## CdTe in F-43m, slip by 1/2[1-10] on (111), in the shuffle set, with 10×10²⁰ free electrons per cm³
HSE06 on r2SCAN geometries results
remark: not checked against measurements
unstable stacking energy, atoms relaxed laterally as well as along the fault normal: 275 mJ/m²

## InP in F-43m, 1/6[11-2](111) slip, glide set, ε⊥ = +3% (tension positive), work against the corresponding fixed normal stress included
r2SCAN results
remark: not checked against measurements
unstable stacking fault energy γ_usf with relaxation only normal to the slip plane: 1008 mJ/m²
fraction of the full slip at which the generalized stacking fault energy peaks, relaxed only along the normal: 0.5
ideal shear strength (atoms relaxed only normal to the slip plane): 13.67 GPa
γ-surface energy at the full slip vector, atoms relaxed only perpendicular to the slip plane: 19.4 mJ/m²

## GaAs in F-43m, slip by 1/6[11-2] on (111), in the glide set
r2SCAN results
remark: not checked against measurements
unstable stacking fault energy γ_usf with relaxation only normal to the slip plane: 1332 mJ/m²
fraction of the full slip at which the generalized stacking fault energy peaks, relaxed only along the normal: 0.5
ideal shear strength (atoms relaxed only normal to the slip plane): 18.82 GPa
γ-surface energy at the full slip vector, atoms relaxed only perpendicular to the slip plane: 52.5 mJ/m²

## BN in F-43m, slip by 1/2[1-10] on (111), in the shuffle set, with 10×10²⁰ free electrons per cm³
PBEsol on r2SCAN geometries results
remark: not checked against measurements
unstable stacking fault energy γ_usf with relaxation only normal to the slip plane: 6555 mJ/m²

## TiN in Fm-3m, 1/2[1-10](111) slip
LDA on r2SCAN geometries results
remark: not checked against measurements
unstable stacking energy, atoms relaxed laterally as well as along the fault normal: 1766 mJ/m²

## TiO2 in P4_2/mnm, shear displacement by [10-1] across the (101) plane, glide plane in the 0.76 Å interlayer gap
r2SCAN results
remark: not checked against measurements; the crystal is soft or unstable, so it depends on the cell's height
unstable stacking fault energy γ_usf with relaxation only normal to the slip plane: 2161 mJ/m²
fraction of the full slip at which the generalized stacking fault energy peaks, relaxed only along the normal: 0.29
ideal shear strength (atoms relaxed only normal to the slip plane): 27.18 GPa

## Si in Fd-3m, 1/2[1-10](111) slip, shuffle plane, p-type with a carrier density of 2×10²⁰ cm⁻³
LDA on r2SCAN geometries results
remark: not checked against measurements
unstable stacking fault energy γ_usf with relaxation only normal to the slip plane: 1488 mJ/m²

## CuPd in Pm-3m, 1/2[1-11](110) slip
RPBE on r2SCAN geometries results
remark: not checked against measurements
unstable stacking energy, atoms relaxed laterally as well as along the fault normal: 379 mJ/m²